DFT results

r²SCAN+U+rVV10 run on Cs3CoO3I [P-1] finished: net magnetic moment = 0.00 μB per atom